Calculated properties

compound	space group	system	theory	min. optical phonon freq. at Γ (imag. as negative) [cm-1]
SrCaMg4Sb4	P2/m	-	DFT-PBEsol	61.91
zinc-blende InP	F-43m, #216	(001)-plane biaxial strain: -4.5%	DFT (LDA)	316.3
rock-salt TiN	Fm-3m	+3.6% shear strain between [110] and [001]	MEAM (force field)	461.5
2H-CuGaO2	-	-	DFT-PBE	50.80
Ti3Ir3GeSi2	P-6	-	SevenNet-0 (machine-learned potential)	58.29
ordered HgS0.5Se0.5	P3m1, #156	-	DFT-PBEsol	18.68
HfSSe	P2/m, #10	(100)-plane biaxial strain: +0.75%	PBE+D3(BJ)	57.64
ordered AlP0.5Sb0.5	P3m1, #156	-	DFT-PBE	69.57